Computed values

the gas-phase reaction AlEt3(AsH3) → AlEt3 + AsH3 by CCSD(T)//PBE0-D3(BJ) → bond dissociation enthalpy at 298 K 36.6 kJ/mol
gas-phase reaction Sn(acnac)2 → Sn(acnac) + acnac, acnac: 4-methylamino-3-penten-2-onato by CCSD(T)//PBE0-D3(BJ) (remark: not checked against measurements) → bond dissociation enthalpy at 298 K 328.8 kJ/mol
gas-phase reaction Te(NMe2) → Te + NMe2 by r2SCAN-D4//PBE0-D3(BJ) (remark: not checked against measurements; spin-orbit coupling is treated only roughly) → bond dissociation enthalpy at 298 K 177.4 kJ/mol
gas-phase reaction Cr(CO)5(SMe2) → Cr(CO)4(SMe2) + CO by ωB97M(2)//PBE0-D3(BJ) (remark: this method missed its lab check) → bond dissociation enthalpy at 298 K 164.8 kJ/mol
gas-phase reaction Al(NMe2)2(OiPr) → Al(NMe2)(OiPr) + NMe2 by CCSD(T)//PBE0-D3(BJ) (remark: not checked against measurements) → bond dissociation enthalpy at 298 K 384.5 kJ/mol
gas-phase reaction InH2(NCO) → InH2 + NCO by r2SCAN-D4//PBE0-D3(BJ) (remark: not checked against measurements) → bond dissociation enthalpy at 298 K 381.0 kJ/mol
gas-phase reaction YCl3(C2H4) → YCl3 + C2H4 by PBE0-D3(BJ) (remark: not checked against measurements) → bond dissociation enthalpy at 298 K 75.5 kJ/mol, reaction entropy at 298 K and 1 bar 123 J/(mol K)
gas-phase reaction NHBr2 → NBr2 + H by r2SCAN-D4//PBE0-D3(BJ) (remark: not checked against measurements) → bond dissociation enthalpy at 298 K 318.5 kJ/mol
gas-phase reaction ZnMe(SiH3) → ZnMe + SiH3 by ωB97M-V//PBE0-D3(BJ) → bond dissociation enthalpy at 298 K 294.0 kJ/mol, Gibbs energy of reaction at 298 K and 1 bar 252 kJ/mol, Gibbs energy of reaction at 500 K and 1 bar 222 kJ/mol, Gibbs energy of reaction at 700 K and 1 bar 193 kJ/mol
gas-phase reaction Ag(NEtMe) → Ag + NEtMe by PBE0-D3(BJ) (remark: not checked against measurements) → bond dissociation enthalpy at 298 K 107.4 kJ/mol, reaction entropy at 298 K and 1 bar 130 J/(mol K)
gas-phase reaction MgPh2 → MgPh + Ph by ωB97M(2)//PBE0-D3(BJ) (remark: not checked against measurements) → bond dissociation enthalpy at 298 K 303.6 kJ/mol
the gas-phase reaction GeCl2(OiPr)2 → GeCl2(OiPr) + OiPr by ωB97M(2)//PBE0-D3(BJ) (remark: not checked against measurements) → bond dissociation enthalpy at 298 K 380.9 kJ/mol
the gas-phase reaction ZrMeCl3 → ZrCl3 + Me by CCSD(T)//PBE0-D3(BJ) (remark: not checked against measurements) → bond dissociation enthalpy at 298 K 291.5 kJ/mol
gas-phase reaction Sn(NMe2)3(OiPr) → Sn(NMe2)2(OiPr) + NMe2 by CCSD(T)//PBE0-D3(BJ) (remark: not checked against measurements) → bond dissociation enthalpy at 298 K 245.9 kJ/mol
the gas-phase reaction Zr(NEt2)(OMe)3 → Zr(NEt2)(OMe)2 + OMe by r2SCAN-D4//PBE0-D3(BJ) (remark: not checked against measurements) → bond dissociation enthalpy at 298 K 442.8 kJ/mol
the gas-phase reaction Rh(hfac)(C2H4)2 → Rh(hfac)(C2H4) + C2H4, hfac: hexafluoroacetylacetonato by r2SCAN-D4//PBE0-D3(BJ) (remark: not checked against measurements) → bond dissociation enthalpy at 298 K 191.9 kJ/mol
gas-phase reaction Ti(NHMe)(OMe)3 → Ti(OMe)3 + NHMe by r2SCAN-D4//PBE0-D3(BJ) (remark: not checked against measurements) → bond dissociation enthalpy at 298 K 313.9 kJ/mol
gas-phase reaction La(hmds)3 → La(hmds)2 + hmds, hmds: bis(trimethylsilyl)amido by r2SCAN-D4//PBE0-D3(BJ) (remark: not checked against measurements) → bond dissociation enthalpy at 298 K 464.9 kJ/mol
gas-phase reaction InH3(CO) → InH3 + CO by ωB97M(2)//PBE0-D3(BJ) (remark: this method missed its lab check) → bond dissociation enthalpy at 298 K 24.3 kJ/mol
the gas-phase reaction CHBr3 → CBr3 + H by PBE0-D3(BJ) → bond dissociation enthalpy at 298 K 373.1 kJ/mol, reaction entropy at 298 K and 1 bar 121 J/(mol K)
gas-phase reaction Al(CH2tBu)Cl2 → AlCl2 + CH2tBu by PBE0-D3(BJ) (remark: not checked against measurements) → bond dissociation enthalpy at 298 K 322.1 kJ/mol, reaction entropy at 298 K and 1 bar 188 J/(mol K)
gas-phase reaction AlCl2(OSiMe3) → AlCl2 + OSiMe3 by CCSD(T)//PBE0-D3(BJ) (remark: not checked against measurements) → bond dissociation enthalpy at 298 K 563.2 kJ/mol
gas-phase reaction SnCl3(hmds) → SnCl3 + hmds, hmds: bis(trimethylsilyl)amido by PBE0-D3(BJ) (remark: not checked against measurements) → bond dissociation enthalpy at 298 K 314.6 kJ/mol, reaction entropy at 298 K and 1 bar 219 J/(mol K)
gas-phase reaction Ru(CO)4(PH3) → Ru(CO)3(PH3) + CO by ωB97M(2)//PBE0-D3(BJ) (remark: this method missed its lab check) → bond dissociation enthalpy at 298 K 139.1 kJ/mol